DFT results

| Formula | Symmetry | Case | Theory | Remark | Result |
|---|---|---|---|---|---|
| orthorhombic CoIn₂ | #70 | (1 0 0) facet, thickness t = 3.9 Å | DFT-PBEsol | doubtful | spin polarisation near the Fermi level -28.91 % |
| monoclinic FeCoNi₃Pt₃ | #12 | - | DFT-r2SCAN | - | density 14.13 g/cm³; mean distance to the nearest neighbour 2.605 Å; lattice constant a 7.169 Å; lattice constant b 7.573 Å; lattice constant c 5.210 Å; β of the conventional cell 133.3 ° |
| Y2AuSi2 | P4/mbm | (100) surface, 13.6 Å film | DFT-HSE06 | doubtful: it includes the strain energy of another functional's geometry | surface energy 1.36 J/m2 |
| monoclinic LaPt₃Sn | #3 | Ga on the Sn site (GaSn), site fraction 1/6 | DFT-r2SCAN | - | density of states within about 0.4 eV of the Fermi level 0.402 states/eV per atom |